Computed values

| formula | space group | theory | remark | calculated band gap [eV] |
|---|---|---|---|---|
| TiPdAgAl | F-43m | HSE06 | - | 0.00 |
| K5O2Br | Cmcm, orthorhombic | HSE06 | - | 2.05 |
| IrMgY2O6 | R3, rhombohedral | HSE06 | - | 1.54 |
| NaZnC2O6 | R-3, rhombohedral | HSE06 | - | 0.00 |
| C10H12Br4CoN2 | P-1, triclinic | HSE06 | - | 3.56 |
| K2Se2S | Cmc21, orthorhombic | HSE06 | - | 1.80 |
| Sn4Au2Cu | C2/m, monoclinic | r²SCAN | - | 0.00 |
| MgDyKCl6 | P-31c, trigonal | HSE06 | 4f levels left out | 6.76 |
| RhPt2Ge | Fmmm, orthorhombic | r²SCAN | - | 0.00 |
| Sr2InRh3O8 | R3m | HSE06 | - | 2.99 |
| BaAu4Bi2 | I4/mmm | HSE06 | - | 0.00 |
| Ta3NpNa4N8 | R-3m, rhombohedral | HSE06 | - | 1.56 |
| scheelite-type ZnSrF4 | - | HSE06 | - | 7.61 |
| AlInBaF6 | P3m1, trigonal | HSE06 | - | 5.10 |
| CdMg3Cl8 | R-3m, rhombohedral | r2SCAN+rVV10 | - | 4.80 |
| C2H2BrN3Zn | P21/c | HSE06 | - | 5.83 |